Computed values

CuBe [Pm-3m] / isotropic Eliashberg theory in PBEsol / superconducting temperature by isotropic Eliashberg theory: 0.0 K
Ta2O3F4 [P4/m, #83] / DD-r2SCANH with spin-orbit coupling / excess of the least direct gap over the band gap by DD-r2SCANH: 0.43 eV
Bi3Mg3LiNa2 [Cc, #9] / a learned potential, on a structure that the potential relaxed and DFT didn't / volume by a learned potential, on a structure that it relaxed and DFT didn't: 26.43 Å³ per atom / formation energy by a learned potential, on a structure that it relaxed and DFT didn't: -0.461 eV per atom / energy above rivals by a learned potential, on a structure that it relaxed and DFT didn't: 53 meV per atom
HfCuTlS3 [Cmcm, #63] / HSE / theoretical least direct gap: 1.77 eV